formula	symmetry	case	theory	result
Cd6S2TeSe3	Cm	-	r²SCAN	polycrystalline longitudinal elastic wave velocity vl 3.679 km s⁻¹; shear sound speed (polycrystalline) 1.706 km s⁻¹; Debye characteristic temperature from elastic data 186.9 K
Hf2TiSnC4	P3m1	-	r²SCAN	mean atomic volume 15 Å^3/atom
Ba4SrAu2S7O	Cm	(100) in-plane biaxial strain of +1.5%	r²SCAN	strain energy 1.713 meV/atom; avg. in-plane stress (+ = tension) 0.666 GPa
K2InBiCl6	R3	-	SevenNet-l3i5 (machine-learned potential)	modulus of rigidity (Hill average) 4.69 GPa; E_VRH 12.66 GPa; elastic constant C11 20.69 GPa; elastic constant C12 13.06 GPa; elastic constant C13 10.85 GPa; elastic constant C33 17.39 GPa